First-principles data

At the ωB97M-V//ωB97X-D3(BJ) level, the dissociation of TaCl3I⁻ into TaCl3 and I⁻ in the gas phase (remark: not checked against measurements; a ground state's spin is unsure; spin-contaminated) shows a dissociation energy at 0 K of 1.95 eV.
According to ωB97M-V//ωB97X-D3(BJ), the gas-phase dissociation GeFI3⁺ → GeFI2⁺ + I (remark: not checked against measurements) has a dissociation energy at 0 K of 0.89 eV.
At the ωB97M-V//ωB97X-D3(BJ) level, the gas-phase dissociation Ir(MeCp)(C2H4)⁺ → Ir(C2H4)⁺ + MeCp (remark: not checked against measurements) shows a dissociation energy at 0 K of 4.66 eV.
According to ωB97M-V//ωB97X-D3(BJ), the gas-phase dissociation SnMe2(OMe)2⁻ → SnMe(OMe)2⁻ + CH3 (remark: not checked against measurements) has a dissociation energy at 0 K of 0.62 eV.
According to ωB97M-V//ωB97X-D3(BJ), the gas-phase unimolecular decomposition of the Ta(O)H cation to TaO + H⁺ (remark: not checked against measurements; a ground state's spin is unsure) has a dissociation energy at 0 K of 8.17 eV.
According to ωB97M-V//ωB97X-D3(BJ), the reaction MnBr(CO)3⁺(g) → Mn(CO)3⁺(g) + Br(g) (remark: not checked against measurements; far from the other functionals) has a dissociation energy at 0 K of 3.03 eV.
According to ωB97M-V//ωB97X-D3(BJ), the gas-phase dissociation Ga(vinyl)2⁻ → Ga(vinyl) + C2H3⁻ (remark: not checked against measurements) has a dissociation energy at 0 K of 2.32 eV.
At the ωB97M-V//ωB97X-D3(BJ) level, the gas-phase dissociation RhCp(CO)(PF3)⁺ → Rh(CO)(PF3)⁺ + Cp (remark: not checked against measurements) shows a dissociation energy at 0 K of 4.00 eV.
According to ωB97M-V//ωB97X-D3(BJ), the gas-phase unimolecular decomposition of the BFBr2 cation to BFBr + Br⁺ (remark: not checked against measurements) has a dissociation energy at 0 K of 5.33 eV.
At the ωB97M-V//ωB97X-D3(BJ) level, the gas-phase dissociation MnCp2⁺ → MnCp⁺ + Cp (remark: not checked against measurements; far from the other functionals) shows a dissociation energy at 0 K of 3.37 eV.
At the ωB97M-V//ωB97X-D3(BJ) level, bond cleavage in the gas-phase Sb(NH2) anion yielding neutral Sb and the NH2 anion (remark: not checked against measurements) shows a dissociation energy at 0 K of 2.68 eV.
At the ωB97M-V//ωB97X-D3(BJ) level, the gas-phase dissociation InCl(NMe2)⁺ (in loosely held pieces) → In(NMe2) + Cl⁺ (remark: not checked against measurements) shows a dissociation energy at 0 K of 10.13 eV.
At the ωB97M-V//ωB97X-D3(BJ) level, the FeBr2(CO) + CO⁺ product channel in the gas-phase dissociation of FeBr2(CO)2⁺ (remark: not checked against measurements; a ground state's spin is unsure) shows a dissociation energy at 0 K of 5.73 eV.
At the ωB97M-V//ωB97X-D3(BJ) level, the gas-phase dissociation VMe⁺ → V + CH3⁺ (remark: not checked against measurements; a structure keeps a stray imaginary mode; a ground state's spin is unsure) shows a dissociation energy at 0 K of 5.28 eV.
At the ωB97M-V//ωB97X-D3(BJ) level, gas-phase elimination of the PF3⁻ anion from Ir(PF3)3⁻ to leave Ir(PF3)2 (remark: not checked against measurements) shows a dissociation energy at 0 K of 5.49 eV.
At the ωB97M-V//ωB97X-D3(BJ) level, the gas-phase dissociation FeCp(CO)2⁻ → FeCp(CO)⁻ + CO (remark: not checked against measurements; the double hybrid and the other functionals disagree; spin-contaminated) shows a dissociation energy at 0 K of 1.64 eV.
According to ωB97M-V//ωB97X-D3(BJ), the gas-phase dissociation HfCp(OMe)2⁺ → Hf(OMe)2 + Cp⁺ (remark: not checked against measurements) has a dissociation energy at 0 K of 6.81 eV.
According to ωB97M-V//ωB97X-D3(BJ), the reaction IrH2F⁺(g) → IrH2⁺(g) + F(g) (remark: not checked against measurements) has a dissociation energy at 0 K of 3.32 eV.
According to ωB97M-V//ωB97X-D3(BJ), the gas-phase dissociation CH2=CHCN⁺ → CHCHCN⁺ (rearranged) + H (parent molecule: acrylonitrile) (remark: not checked against measurements) has a dissociation energy at 0 K of 3.07 eV.
According to ωB97M-V//ωB97X-D3(BJ), the gas-phase dissociation VO(OMe)3⁻ → VO(OMe)2⁻ + OCH3 (remark: not checked against measurements) has a dissociation energy at 0 K of 3.74 eV.
At the ωB97M-V//ωB97X-D3(BJ) level, the GaH2⁺ + AsH3 dissociation channel of isolated GaH2(AsH3)⁺ (remark: not checked against measurements) shows a dissociation energy at 0 K of 1.33 eV.
At the ωB97M-V//ωB97X-D3(BJ) level, the gas-phase dissociation Si(iPr)F2⁺ → Si(iPr)F + F⁺ (remark: not checked against measurements) shows a dissociation energy at 0 K of 15.23 eV.
According to ωB97M-V//ωB97X-D3(BJ), the gas-phase dissociation Hmmp⁺ → CH3OCH2C(CH3)2⁺ + OH (parent molecule: 1-methoxy-2-methyl-2-propanol) (remark: not checked against measurements) has a dissociation energy at 0 K of 1.92 eV.
At the ωB97M-V//ωB97X-D3(BJ) level, the gas-phase dissociation AlMe(SiMe3)⁺ → AlMe + SiMe3⁺ (remark: not checked against measurements) shows a dissociation energy at 0 K of 1.83 eV.
At the ωB97M-V//ωB97X-D3(BJ) level, the gas-phase dissociation IrF4⁺ → IrF3⁺ + F (remark: not checked against measurements; includes a large, rough spin-orbit shift; a ground state's spin is unsure) shows a dissociation energy at 0 K of 2.34 eV.
At the ωB97M-V//ωB97X-D3(BJ) level, the gas-phase dissociation ZnMeF⁻ → ZnF⁻ + CH3 (remark: not checked against measurements; the ion is at best metastable; a dipole-bound anion wouldn't show in this basis) shows a dissociation energy at 0 K of 1.26 eV.
At the ωB97M-V//ωB97X-D3(BJ) level, the gas-phase dissociation ZrF4(AsH3)⁺ (in loosely held pieces) → ZrF3(AsH3)⁺ + F (remark: not checked against measurements) shows a dissociation energy at 0 K of 3.42 eV.
According to ωB97M-V//ωB97X-D3(BJ), the dissociation of rearranged HfH4⁺ into HfH3 and H⁺ in the gas phase (remark: not checked against measurements) has a dissociation energy at 0 K of 7.88 eV.
At the ωB97M-V//ωB97X-D3(BJ) level, the gas-phase dissociation Al(C5Me5)Me2⁺ → AlMe2⁺ + C5Me5 (remark: not checked against measurements) shows a dissociation energy at 0 K of 2.43 eV.
According to ωB97M-V//ωB97X-D3(BJ), the unimolecular decomposition IrClBr⁻ → Cl + IrBr⁻ in vacuum (remark: not checked against measurements; a ground state's spin is unsure) has a dissociation energy at 0 K of 5.15 eV.
At the ωB97M-V//ωB97X-D3(BJ) level, the unimolecular decomposition TiOCl2⁻ → Cl + TiOCl⁻ in vacuum (remark: not checked against measurements) shows a dissociation energy at 0 K of 5.61 eV.
At the ωB97M-V//ωB97X-D3(BJ) level, the gas-phase dissociation NI2⁺ → NI + I⁺ (remark: not checked against measurements; a ground state's spin is unsure) shows a dissociation energy at 0 K of 2.57 eV.